Simulation summary

a bilayer of H-WSeTe (Se-W-Te from the bottom) on H-WSeTe (Te-W-Se from the bottom) in AbA BcB stacking, sites lettered from the bottom, anions in capitals; optB86b-vdW (remark: not checked against measurements; sensitive to the choice of valence shells); vertical separation between the closest atomic planes of neighboring layers: 3.115 Å
reaction Ti(CH3CH(CH3)O)3(CH3C(CH3)O)* → Ti(CH3CH(CH3)O)3* + CH3C(CH3)O* on Si/Ti-terminated C54-TiSi2(131) (axes a < b < c); optB88-vdW//rev-vdW-DF2 (remark: this method puts whole depositions too far uphill); surface reaction energy ΔE, each adsorbate in its own cell: -1.14 eV
amorphous SiO₂ network averaging 1/6 OH group per Si atom (model stoichiometry Si₃₆O₇₅H₆), reaction Si-OH + H2S → Si-SH + H2O of one molecule with one Si-OH bond, at one 1.61 Å bond picked for a low transition state, with the attacked Si bonded to 4 O, and the leaving O to 1 H and 1 Si at an angle of 119° to the bond, with the molecule beside it, before it reacts; r2SCAN+rVV10 (remark: the glass is a bond-switching model); separation between the Si under attack and the departing O: 1.62 Å; distance of the molecule's sulfur atom from the attacked silicon atom: 4.08 Å; distance between the S of the molecule and the transferred H: 1.34 Å; interatomic distance between the departing O and the migrating H: 3.52 Å
interstitial O near the interface of SiO₂ on the polar faces of GaN, 6.2 Å into the amorphous SiO2 from interface 1, the Ga face, (0001), of GaN against SiO2, bonded to 1 O + 1 Si at charge +1, bonded to 1 Ga + 1 Si at charge -2; r²SCAN (remark: one site in one model; shallow levels aren't counted; its depth differs with its charge); lowest-energy charge state with the Fermi level at the GaN valence band edge: 0.00 e; stable charge state at the CBM of GaN: -2 e